Computed values

When the band of the O-H stretch of hydrogen-bonded OH bonded to Hf and Si (one mode per cell) at the reacting site before the step O-HfCl3* + H2 → O-HfHCl2* + HCl (earlier: HfCl4 binds at O-H and loses Cl as HCl) on α-cristobalite SiO2(101) surface with 4.9 single silanol groups per nm² (1.6 nm² cell) is calculated with HSE06-D3(BJ), the average interatomic distance in the bonds that stretch is 0.971 Å.